Computed values

Q: What does transition-state theory on HSE06-D3(BJ)//r²SCAN+rVV10 give for the reaction O-H* + HfCp2Cl2 → O-Hf(C5H5)Cl2* + CpH (HfCp2Cl2 = dichlorobis(cyclopentadienyl)hafnium) at a full inhibitor layer of bis(dimethylamino)dimethylsilane (bound by SiMe2(NMe2)2 + H* → SiC4H12N* + C2H7N; 2.1 per nm²) on a-SiO2 with a surface OH coverage of 4.1 per nm² (1.45 nm² surface unit cell, gas-phase pressure of 10 Pa) (remark: not checked against measurements; one patch of a glass that a learned potential made; the slab has a lower form; with estimated vibrations)?
A: The log10 of the rate constant of the reaction from the adsorbed state in s⁻¹ (250 °C) is -13.7.